Calculated properties

Compound & Symmetry & Case & Theory & Remark & Result \\
\hline
Cd4S3Se & Cm & (010) surface, 4.2 Å film & PBE0@PBE & - & EA 3.23 eV \\
InGa2AlS6 & R3 & - & PET-OMat-S+D3(BJ) (machine-learned potential) & - & elastic modulus C$_{44}$ 20.83 GPa; highest zone-center phonon frequency of the computed cell 375.6 1/cm; mixing energy relative to Ga$_{3}$AlS$_{6}$ and In$_{3}$AlS$_{6}$ in the R3 structure 6.917 meV per atom; VRH Poisson's ratio 0.348; longitudinal acoustic velocity (polycrystalline average) 5.510 km/s; S-wave velocity of the polycrystalline material 2.663 km/s \\
Na3AsS4 & I-43m & (001) surface, 7.0 Å film & PBEsol & - & VBM depth below vacuum 6.18 eV \\
GaAlAsSb & P3m1 & - & PBEsol & doubtful: it includes the strain energy of another functional's geometry & ΔE$_{f}$ -0.21 eV/atom \\
ZnHf2N3I & P4/mmm & - & r²SCAN & - & a 3.173 Å; unit cell dimension c 10.43 Å; volumetric mass density 9.349 g/cm3; mean nearest-neighbor separation 2.281 Å; average distance d$_{avg}$ from Zn to the 6 nearest atoms 2.226 Å \\
Lu$_{2}$TaNbO$_{8}$ & Immm, No. 71 & - & PBE & doubtful: it includes the strain energy of another functional's geometry & ΔE$_{f}$ -3.10 eV/atom \\
Co$_{2}$GeSi & P2$_{1}$, No. 4 & - & PET-OMat-S (machine-learned potential) & - & volume 11.7 A^3/atom \\
(010)-oriented ZrTiSi$_{2}$ surface & Pmc2$_{1}$, No. 26 & 10.4 Å thick film & SevenNet-l3i5 (machine-learned potential) & - & surface energy per unit area 2.05 J m⁻² \\
LiSr$_{4}$Mg & I422, No. 97 & neutral strontium-on-magnesium antisite, 24-atom host supercell & PBEsol & - & average outward relaxation of the first-neighbor shell around the defect 0.141 Å; largest atomic shift in the host crystal 0.145 Å \\
(100)-oriented Ga$_{2}$AlP$_{2}$As surface & I-4m2, No. 119 & 5.9 Å thick film & HSE06@PBE & - & EA 4.81 eV \\
AlGaAs$_{2}$ & Cm, No. 8 & - & PBEsol & - & volume 22.8 A^3/atom \\
(010)-oriented MgZn$_{2}$O$_{3}$ surface & Imm2, No. 44 & 19.6 Å thick film & HSE06 & - & VBM depth below vacuum 7.11 eV \\